Computed values

gaseous Zr(NMe2)2(OH)2 (name: bis(dimethylamido)dihydroxozirconium) was studied in ωB97X-D3(BJ), where its θ_O-Zr-O equals 113 °.